[r2SCAN] La3BiPd4O10 (Pm): density = 7.94 g/cm³, energy above competing phases = 2 meV/atom, cohesive energy = 5.31 eV/atom
[r²SCAN+U] delafossite CuGaO2 (R-3m): density = 6.28 g/cm³, energy above competing phases = -27 meV/atom [lab value: density = 6.034 g/cm³ (X-ray)]
[r2SCAN] anti-ThCr2Si2-type BiLa₂O₂: density = 7.23 g/cm³, energy above competing phases = -97 meV/atom, states at Fermi level = 0.15 per eV per atom
[r2SCAN] BaCdPF (P4/nmm): density = 5.53 g/cm³, energy above competing phases = -8 meV/atom, cohesive energy = 3.89 eV/atom
[r²SCAN+U] Cu₂Nb₄O₁₁ (Cc): density = 5.30 g/cm³, energy above competing phases = 31 meV/atom
[r2SCAN] Be₁₀ScTi (P6/mmm): density = 2.56 g/cm³, energy above competing phases = 5 meV/atom, cohesive energy = 4.10 eV/atom, states at Fermi level = 0.26 per eV per atom
[r2SCAN] Ag₂LuPd₂ (Cmmm): density = 11.58 g/cm³, energy above competing phases = 6 meV/atom, cohesive energy = 4.25 eV/atom, states at Fermi level = 0.16 per eV per atom
[r²SCAN+U] O₇TiV₂ (P2₁/c): density = 2.46 g/cm³, energy above competing phases = 22 meV/atom
[r²SCAN+U] Li₂MoO₆Zr (R3): density = 4.60 g/cm³, energy above competing phases = 93 meV/atom
[r2SCAN] B₆C₆Li₃Mg (P3̄1m): density = 2.18 g/cm³, energy above competing phases = 62 meV/atom, cohesive energy = 5.85 eV/atom, states at Fermi level = 0.21 per eV per atom
[r2SCAN] CDy₈P₆ (Fm3̄m): density = 7.09 g/cm³, energy above competing phases = 22 meV/atom, states at Fermi level = 0.25 per eV per atom
[r²SCAN+rVV10] AuBa₂P (Fm3̄m): density = 6.97 g/cm³, energy above competing phases = 31 meV/atom, cohesive energy = 4.00 eV/atom